First-principles data

## a free-standing (0001) film of 6 cation layers cut from wurtzite (P63mc) GaN, 2×2 cell, with 1 × (OH⁻ added on the positive face and H⁺ added on the negative face) per 35 Å² cell
LDA on r²SCAN+rVV10 geometries results
remark: not checked against measurements; unsure, as the film's gap is nearly or fully closed in r2SCAN+rVV10; without spin, though a triplet is lower in r2SCAN+rVV10; includes the effect of the field from its faces' net charge; it may have no barrier to the lower form; only metastable
surface excess energy per unit area relative to the parent crystal and gaseous H₂O at 0 K, averaged over both sides: 2.109 J m⁻²
formation energy from bulk wurtzite (P63mc) and free H₂O molecules at 0 K: 385.4 meV per cation
reaction energy ΔE per +/− charge pair deposited on the surfaces of the adsorbate-free slab, with H₂O as reactant (negative if downhill): -4.885 eV